Computed values

When an O atom (neighbours Zn at 2.10 Å (which has 4 O), In at 2.11 Å (4 O), In at 2.28 Å (5 O), In at 2.42 Å (5 O); 2.45 Å from the defect) at an O vacancy (charge 0; the missing O was bonded to 3 In; nearest metals In at 1.7 Å, In at 1.8 Å, In at 2.1 Å, Zn at 3.1 Å and In at 3.2 Å) in amorphous InGaZnO$_{4}$ (a-InGaZnO$_{4}$) (broadened by 1 eV, energy scale aligned to the experimental peak of ZnO) is calculated with LAK with a full core hole on r2SCAN geometries (remark: such values missed their lab check; a learned potential made the glass), the O K-edge absorption onset at a cross section of 0.25 Mb is 530.59 eV, the center of mass of the O K-edge XAS spectrum between 528 and 548 eV is 537.88 eV, the X-ray absorption peak energy E$_{p}$ (O K edge, 1st of 2 peaks) is 532.2 eV and the position of the 2nd of 2 oxygen K-edge absorption peaks is 537.2 eV.